## gas-phase dissociative electron attachment e⁻ + SiMe3(vinyl) → SiMe3 + C2H3⁻
B2GP-PLYP-D3(BJ)//ωB97X-D3(BJ) results
remark: not checked against measurements
thermodynamic threshold energy at 0 K: 3.66 eV

## gas-phase DEA reaction PbOCl + e⁻ → PbCl + O⁻
PBE0-D3(BJ)//ωB97X-D3(BJ) results
remark: not checked against measurements
thermodynamic threshold energy at 0 K: 1.27 eV

## gas-phase dissociative electron attachment e⁻ + Ta(NEt)Cl3 → Ta(NEt)Cl2⁻ + Cl
PBE0-D3(BJ)//ωB97X-D3(BJ) results
remark: not checked against measurements
thermodynamic threshold energy at 0 K: 3.58 eV

## gas-phase DEA reaction CF₃Br + e⁻ → CF₃ + Br⁻
CCSD(T)//ωB97X-D3(BJ) results
remark: not checked against measurements
thermodynamic threshold energy at 0 K: -0.30 eV

## gas-phase dissociative ionization e⁻ + AlMe3(PH3) → AlMe2(PH3)⁺ + CH3 + 2 e⁻
B2GP-PLYP-D3(BJ)//ωB97X-D3(BJ) results
remark: not checked against measurements
thermodynamic threshold energy at 0 K: 8.65 eV

## gas-phase dissociative electron attachment e⁻ + ZrCl3(NMe2) → ZrCl3⁻ + NMe2
B2GP-PLYP-D3(BJ)//ωB97X-D3(BJ) results
remark: not checked against measurements; a ground state's spin is unsure; spin-contaminated
thermodynamic threshold energy at 0 K: 2.70 eV

## the gas-phase dissociative electron attachment e⁻ + AuCl(CO) → AuCl⁻ + CO
PBE0-D3(BJ)//ωB97X-D3(BJ) results
remark: not checked against measurements
thermodynamic threshold energy at 0 K: 0.35 eV

## the gas-phase dissociative electron attachment e⁻ + AlCl3(NHMe2) → AlCl3⁻ + HNMe2
PBE0-D3(BJ)//ωB97X-D3(BJ) results
remark: not checked against measurements
thermodynamic threshold energy at 0 K: 0.41 eV

## gas-phase dissociative electron attachment e⁻ + Ga(NMe2)2 → Ga(NMe2) + NMe2⁻
CCSD(T)//ωB97X-D3(BJ) results
remark: not checked against measurements
thermodynamic threshold energy at 0 K: 0.59 eV

## the gas-phase dissociative electron attachment e⁻ + ClF → Cl⁻ + F
PBE0-D3(BJ)//ωB97X-D3(BJ) results
remark: not checked against measurements
thermodynamic threshold energy at 0 K: -0.98 eV

## the gas-phase dissociative electron attachment e⁻ + Hdmamp → CH2NMe2 + (CH3)2COH⁻, parent molecule: 1-dimethylamino-2-methyl-2-propanol
r²SCAN-D4//ωB97X-D3(BJ) results
remark: not checked against measurements
thermodynamic threshold energy at 0 K: 3.01 eV

## gas-phase dissociative ionization e⁻ + TiCl4(OMe2) → TiCl4 + Me2O⁺ + 2 e⁻
B2GP-PLYP-D3(BJ)//ωB97X-D3(BJ) results
remark: not checked against measurements
thermodynamic threshold energy at 0 K: 10.26 eV

## the gas-phase dissociative ionization e⁻ + B(CF3) → B⁺ + CF3 + 2 e⁻
B2GP-PLYP-D3(BJ)//ωB97X-D3(BJ) results
remark: not checked against measurements
thermodynamic threshold energy at 0 K: 11.68 eV

## process RuO₂Br₂(g) + e⁻ → RuO₂Br(g) + Br⁺(g) + 2e⁻
PBE0-D3(BJ)//ωB97X-D3(BJ) results
remark: not checked against measurements
thermodynamic threshold energy at 0 K: 13.71 eV

## the gas-phase dissociative electron attachment e⁻ + MoCl5 → MoCl4 + Cl⁻
CCSD(T)//ωB97X-D3(BJ) results
remark: not checked against measurements; some of this molecule's thresholds have a large triples correction
thermodynamic threshold energy at 0 K: -1.67 eV

## gas-phase negative ion formation via e⁻ + BO₂ → BO⁻ + O
ωB97M-V//ωB97X-D3(BJ) results
remark: not checked against measurements
thermodynamic threshold energy at 0 K: 3.01 eV